compound  symmetry  system  theory  remark  result
AuSnSr  P6_3/mmc, #194  -  DFT (PBEsol)  doubtful: it relaxed to a cell whose proportions differ from the given one's by over 8%  heat of formation -0.71 eV atom⁻¹
ScGeTe3  P-31m  -  SCAN+rVV10  -  m_e* 0.49 m_e
Al2SSn  I-42d, #122  -  PET-OMAD-S (machine-learned potential)  -  K_0 54 GPa
Mg2SSe3Zn2  P3m1, #156  +2% strain applied along the [11-20] axis  DFT (PBEsol)  without LO-TO splitting  highest optical phonon frequency at Γ 364 cm⁻¹
Li3As  Fm-3m  -  PET-OMAD-S (machine-learned potential)  -  frequency of the lowest Γ-point optical mode (negative values denote imaginary frequencies) 185.7 cm⁻¹
AsMg2PSr  P3m1, #156  1:1 superlattice  PBEsol+D3  -  directional harmonic mean hole mass ⟨1/m_h*⟩⁻¹ 0.281 m_e
BaPbS2  Pm, #6  using the BaSnS2 cell parameters  DFT (PBEsol)  without LO-TO splitting  highest optical phonon frequency at Γ 252 cm⁻¹
Pt2RhSn  P4/mmm, #123  uniaxial strain ∥ [110]: +2.4%, transverse dimensions constant  DFT (r2SCAN)  without LO-TO splitting  highest optical phonon frequency at Γ 189 cm⁻¹